Density, by material and method

### S2N2 (P21/c)
| source | value | notes |
|---|---|---|
| HSE06+D3 | 2.1 g/cm³ | calculated |
| r2SCAN meta-GGA | 2.17 g/cm³ | calculated |
| rev-vdW-DF2 | 2.35 g/cm³ | calculated |
| r2SCAN+D4 | 2.3 g/cm³ | calculated |
| expt. | 2.22 g/cm³ | - |
| expt. | 2.2 g/cm³ | monoclinic |
| expt. | 2.24 g/cm³ | monoclinic, 291 K |
| expt. | 2.3 g/cm³ | 298 K, heavy-liquid method |

### minyulite (KAl2(PO4)2(OH)·4H2O)
| source | value | notes |
|---|---|---|
| r2SCAN+rVV10 | 2.51 g/cm³ | calculated |
| expt. | 2.45 g/cm³ | minyulite |

### CuF2·2H2O (C2/m)
| source | value | notes |
|---|---|---|
| r2SCAN+U+rVV10 | 3.17 g/cm³ | calculated |
| r2SCAN+rVV10 | 3.15 g/cm³ | calculated |
| expt. | 2.9 g/cm³ | - |
| expt. | 2.93 g/cm³ | 298 K, direct density measurement |
| expt. | 2.934 g/cm³ | monoclinic, 298 K |
| expt. | 2.958 g/cm³ | 298 K, calculated from lattice constants |

### Hg2SnSe4 (I-4)
| source | value | notes |
|---|---|---|
| r2SCAN meta-GGA | 6.83 g/cm³ | calculated |
| HSEsol | 7.15 g/cm³ | calculated |
| DFT-LDA | 7.417 g/cm³ | calculated |
| r2SCAN+rVV10 | 7.05 g/cm³ | calculated |
| optB86b-vdW | 6.98 g/cm³ | calculated |
| expt. | 7.13 g/cm³ | thiogallate (defect chalcopyrite), calculated from lattice parameters, X-ray |
| expt. | 7.03 g/cm³ | thiogallate (defect chalcopyrite), directly measured density |

### paulmooreite (Pb2As2O5)
| source | value | notes |
|---|---|---|
| r2SCAN meta-GGA | 6.69 g/cm³ | calculated |
| expt. | 6.95 g/cm³ | paulmooreite |
| expt. | 6.86 g/cm³ | paulmooreite, single crystal |

### OsPS (P21/c)
| source | value | notes |
|---|---|---|
| r2SCAN+rVV10 | 9.29 g/cm³ | calculated |
| r2SCAN meta-GGA | 9.23 g/cm³ | calculated |
| DFT (PBE) | 9.01 g/cm³ | calculated |
| expt. | 9.24 g/cm³ | arsenopyrite type, 298 K, X-ray density |

### Ta3B2 (P4/mbm)
| source | value | notes |
|---|---|---|
| DFT (PBE) | 14.75 g/cm³ | calculated |
| DFT (PBEsol) | 15.12 g/cm³ | calculated |
| DFT-LDA | 15.46 g/cm³ | calculated |
| r2SCAN+rVV10 | 15.01 g/cm³ | calculated |
| r2SCAN meta-GGA | 14.92 g/cm³ | calculated |
| expt. | 15 g/cm³ | X-ray |
| expt. | 15.01 g/cm³ | D5a, tetragonal |
| expt. | 14.92 g/cm³ | tetragonal, theoretical density |

### dhcp Pr (P63/mmc)
| source | value | notes |
|---|---|---|
| r2SCAN meta-GGA | 6.38 g/cm³ | calculated |
| expt. | 6.77 g/cm³ | hex |
| expt. | 6.78 g/cm³ | hexagonal, 293 K, X-ray diffraction |